TiMoB2 (111) (space group No. 38), slab: large by BEEF-vdW, on RPBE's structures → adsorption energy of Cl by BEEF-vdW -1.48 eV
Sr3Al3Si2 (010) (space group No. 63) by BEEF-vdW, on RPBE's structures → adsorption energy of Cl by BEEF-vdW -2.53 eV
Zr3Al3C5 (0001) (space group No. 194), slab: large by BEEF-vdW, on RPBE's structures → adsorption energy of Cl by BEEF-vdW -2.41 eV, adsorption energy of OH by BEEF-vdW -1.88 eV, adsorption energy of Cl less that of OH by BEEF-vdW -0.539 eV
HfNi2Al5 (001) (space group No. 139), slab: large by BEEF-vdW, on RPBE's structures → adsorption energy of Cl by BEEF-vdW -2.18 eV